With PBE, we obtain for the (11-20) surface of TaC (P63mc) (8.6 Å film) (remark: doubtful: the average over energy may be far from the value at the Fermi level itself, and can even change the other way) a mean density of states in a window of roughly ±0.2 eV centred on E_F of 0.457 states/eV per atom.